* Si₂H₆_ad on the Si termination of tetragonal WSi₂(112) already bearing F adatoms at an areal density of 14.5 nm⁻², surface cell area 1.24 nm²: rev-vdW-DF2 (remark: the surface itself rearranges; the layer rearranges into a lower form than its reference; the layer has a lower arrangement that the search missed; may include a further rebuilding of the surface) d_max(Si-H) within the adsorbate 1.50 Å, Si-Si bond length of the adsorbed species 2.35 Å